Within DFT (r2SCAN), Li2MgTi3O8 in P2_13 is found to have a magnetization M of 0.00 μB/atom. Within DFT (r2SCAN), InSi24As8 in P-3m1 is found to have a magnetization M of 0.00 μB/atom. FeSiAsP in Pnma was studied in DFT (r2SCAN), where its magnetization M equals 0.00 μB/atom. Within DFT (r2SCAN), RbBa3Ir6O19 in R3 is found to have a magnetization M of 0.00 μB/atom. Within DFT (r2SCAN), Ti7TeO16 in P1 is found to have a magnetization M of 0.00 μB/atom. Within r2SCAN+rVV10, MnPo2 in P-3m1 is found to have a magnetization M of 1.07 μB/atom. BaScO2F in P4/mmm was studied in DFT (r2SCAN), where its magnetization M equals 0.00 μB/atom. Within r2SCAN+rVV10, Rh2Pd2ZnIn3 in Pn-3m is found to have a magnetization M of 0.00 μB/atom. La5Ag2Sb in I4/mcm was studied in r2SCAN+rVV10, where its magnetization M equals 0.18 μB/atom. Cs2Hf15Al3Bi6 in P-3m1 was studied in r2SCAN+rVV10, where its magnetization M equals 0.00 μB/atom. Ag8CdAl6TcF32 in P-1 was studied in DFT (r2SCAN) (remark: the magnetic order is undecided), where its magnetization M equals 0.06 μB/atom. Li2NiHfO4 in P4_122 was studied in r2SCAN+U, where its magnetization M equals 0.00 μB/atom.